DFT results

Compound & Symmetry & Case & Functional & Remark & Result \\
\hline
HP2-silicon disulfide & P2$_1$/c & Bi-on-Si substitution (Bi$_{\mathrm{Si}}$) (site 1 of 3), 1-in-12 replacement & DFT-r2SCAN & doubtful & net magnetic moment of the simulation cell (spin only) 0.334 Bohr magnetons; largest on-site spin moment 0.081 Bohr magnetons \\
TiS3 & - & neutral S-on-Ti antisite in a sheet, 32-atom cell & DFT-PBEsol & doubtful & ionisation energy 5.06 eV \\